When a nanosheet of PbFI (strained +1.5% along both in-plane axes) is calculated with GGA-PBE (remark: without LO-TO splitting), the maximum zone-center phonon frequency (no LO-TO splitting) is 310 cm^-1.
When Ge3N2 (R3m) is calculated with PET-OMat-S (machine-learned potential) (remark: without LO-TO splitting), the maximum zone-center phonon frequency (no LO-TO splitting) is 519 cm^-1.
We ran SevenNet-l3i5+D3(BJ) (machine-learned potential) on LaYO₃ (P3m1, No. 156) (-1.5% biaxial (10-10) strain at constant perpendicular cell length) (remark: without LO-TO splitting) and found that its maximum zone-center phonon frequency (no LO-TO splitting) is 495 cm^-1.
When Hf₆CN₅ (P-3m1, No. 164) is calculated with PET-MAD-S 1.6 (machine-learned potential) (remark: without LO-TO splitting), the maximum zone-center phonon frequency (no LO-TO splitting) is 595 cm^-1.
We ran r²SCAN+rVV10 on GeSc₄Te₇ (P-3m1, No. 164) (remark: without LO-TO splitting) and found that its maximum zone-center phonon frequency (no LO-TO splitting) is 254 cm^-1.
We ran r²SCAN on NiAs-type NiTe (P63/mmc) (+1% biaxial strain in the (0001) plane) (remark: without LO-TO splitting) and found that its maximum zone-center phonon frequency (no LO-TO splitting) is 199 cm^-1.
We ran PET-MAD-S 1.6+D3(BJ) (machine-learned potential) on Li₂CuSb (F-43m, No. 216) (under biaxial strain of +1% in the (001) plane) (remark: without LO-TO splitting) and found that its maximum zone-center phonon frequency (no LO-TO splitting) is 365 cm^-1.
We ran GGA-PBE on WN (P6₃mc, No. 186) (under 8 GPa) (remark: without LO-TO splitting) and found that its maximum zone-center phonon frequency (no LO-TO splitting) is 729 cm^-1.